DFT results

- Al8BiAs7 (F-43m, no. 216): r²SCAN modulus of rigidity (G) 42 GPa, modulus of elasticity in tension 105 GPa
- rocksalt MgSe (Fm-3m, no. 225): r2SCAN+rVV10 modulus of rigidity (G) 48 GPa, modulus of elasticity in tension 116 GPa